First-principles data

formula  space group  case  method  remark  result
gas-phase electron-impact dissociative ionization e + AsH₂(NH₂) → AsH(NH₂)⁺ + H + 2e  -  -  ωB97M-V//ωB97X-D3(BJ)  not checked against measurements  thermodynamic threshold (T = 0 K) 10.22 eV
gaseous Se(NMe2)  -  name: (dimethylamido)selenium  r2SCAN-D4//ωB97X-D3(BJ)  not checked against measurements  vertical IP 7.76 eV; IE_ad 7.77 eV; vertical electron affinity 0.74 eV; adiabatic electron affinity (EA_a) 1.33 eV; VDE (anion) 1.64 eV
t-ZrO₂  -  Bi(Zr)  DD-RSH-CAM  -  closest bismuth–oxygen distance, charge state +1 2.03 Å; Δr(Bi) from the lattice site, q = +1 0.00 Å; closest bismuth–oxygen distance, charge state -1 2.29 Å; Δr(Bi) from the lattice site, q = -1 0.00 Å
monoclinic Ga₂O₃  -  C(O)-Ca(Ga) pair, charge 0, at a 6-fold site of Ga and a 3-fold site of O, C1 symmetry, atom: the defect's C, with 1 O, 2 Ga and 1 Ca as neighbours  r2SCAN  -  ωE (stiffest axis, all other atoms clamped) 823 cm⁻¹; second-highest vibrational wavenumber from the single-atom partial Hessian (all other atoms frozen) 746 cm⁻¹; single-atom vibrational frequency in the softest direction with all other atoms frozen 431 cm⁻¹
substitutional N at the O site in low-density amorphous InGaZnO₄ (ρ = 5.24 g/cm³)  -  O site originally coordinated by two Ga at 1.84 and 1.84 Å and one Zn at 2.04 Å  HSE06  a learned potential made the glass; not checked against measurements, and a related check on crystals missed; a single hole may be bound too weakly; one site in one model  E_CBM - E(0/1+) 1.06 eV; E_CBM - E(1−/0) 0.49 eV; E(0/1+) - E_VBM 1.43 eV; E(1−/0) - E_VBM 2.00 eV
non-polar orthorhombic (Pbcn) HfO2 with B on 6.25% of the cation sites and compensating vacancies on 1.56% of the O sites  -  stress-free, one quasi-random Hf30B2O63 cell  r2SCAN+rVV10  -  volume per cation 36.06 Å³
(0001)-oriented 4H-SiC in which every outermost silicon atom carries one hydrogen atom  -  etch step (*C)2SiF2 + HF(g) → (*C)SiF3 + *CH (HF breaking the Si-C back bond; once the site has reacted with 1 HF), supercell cross-section 0.98 nm²  r2SCAN+rVV10  on the hexagonally stacked one of this polytype's two terraces; charges from the smooth valence density  Bader charge of the reacting C atom at the transition state -2.50 e; Bader charge of the reacting Si atom at the transition state 2.99 e; Bader charge of the reacting F atom at the transition state -0.78 e; Bader charge of the reacting H atom at the transition state 0.53 e
aqueous conversion of [Fe(CN)2(H2O)4]⁺ (octahedral, sextet, ligand bound by 2 C) to [Fe(CN)(HCN)(OH)(H2O)3]⁺ (octahedral, sextet, ligand bound by 1 C and 1 N, protonated at C)  -  balanced by liquid water; ligand, in any protonation state: cyanide  ωB97M-V/SMD//B3LYP-D4 with no outer waters  not checked against measurements  standard free energy change ΔG° at 25 °C -5.4 kJ mol⁻¹
Pt4 cluster on Ag(111)  -  -  r2SCAN+rVV10  this method missed its lab check; reactions weren't searched for, so a lower one may exist  ΔE (surface-bond-breaking vs lowest-energy intact configuration) -0.10 eV
reaction Co(acac)2* → Co(CH3C(O)CHC(CH2)O)(acac)* + H* on Al/Co-terminated CoAl(110)  -  acac: acetylacetonate  harmonic transition-state theory on RPBE//rev-vdW-DF2  -  log10 of the reactive sticking coefficient at 300 °C -14.5
a-In-Zn-O (cation ratio In:Zn = 5:1)  -  Zn atom (bonded to 4 O; to 5 O without the defect; 2.49 Å from the defect) at an O vacancy holding one H (charge +1; as H on metal; the missing O was bonded to 3 In and 1 Zn; nearest metals In at 2.0 Å, Zn at 2.5 Å, In at 2.6 Å, In at 2.8 Å and In at 3.0 Å)  HSE06 on r2SCAN geometries  such values missed their lab check; a learned potential made the glass  QCC C_Q for Zn-67 36.3 MHz
diamond cubic Si  Fd-3m  interstitial F, charge -1  r2SCAN + T-matrix  not checked against measurements  frequency of resonant phonon scattering 2.9 THz
clean copper (111) surface  -  reaction HfCp(NMe2)3 → C11H22HfN3* + H* (by C-H scission; HfCp(NMe2)3 = (cyclopentadienyl)tris(dimethylamido)hafnium) at a full inhibitor layer of aniline (bound by aniline → C6H6N* + ½ H2; 5.4 per nm²), less one molecule per cell,, simulation cell cross-section 1.48 nm²  optB88-vdW//r2SCAN+rVV10  not checked against measurements; an unconfirmed saddle  ETS relative to the separated reactants 1.60 eV; reaction barrier from the adsorbed state 2.43 eV; ETS(inhibited) − ETS(uninhibited), each at its best site 2.14 eV
fourth transition state in the aqueous cleavage of the Si-N bond of SiF3-N(SiH3)2 (a cluster model of silicon nitride) by water (helped by NH3)  -  3 further explicit waters, etchant at 1 mol/L, associative path; at this point: Si-N breaks and H transfer  ωB97M-V/SMD//B3LYP-D4  -  Wiberg bond index (WBI) for the Si-N bond to the departing group 0.38; q_IAO(central Si) 1.97 e; q_IAO(leaving N) -1.11 e
O-deficient site (V_O) with 2 F added, close to the a-SiO₂/a-InGaZnO₄ interface  -  at a depth of 1.3 Å in amorphous InGaZnO₄ from interface 1  r2SCAN  one site in one model; a lower structure may be missing; not checked against measurements  E_reaction (passivation, F₂ reservoir) at EF = E_midgap of amorphous InGaZnO₄, negative for exothermic -5.81 eV; passivation reaction energy ΔE (reactants 2 HF, product H₂, negative if exothermic), EF at amorphous InGaZnO₄ midgap -0.17 eV
the gas-phase dissociative ionization e⁻ + Y(OMe)2 → Y(OMe)⁺ + OCH3 + 2 e⁻  -  -  r2SCAN-D4//ωB97X-D3(BJ)  not checked against measurements  thermodynamic threshold (T = 0 K) 10.27 eV